{"formula": "MnFe5Ni4", "sg": "Pmmm", "xc": "HSE06 hybrid DFT", "N(E) within ~0.4 eV of E_F [states/eV per atom]": 0.316, "spin polarization ratio near the Fermi energy [%]": -37.42, "largest local magnetic moment (spin contribution) [μB]": 3.835}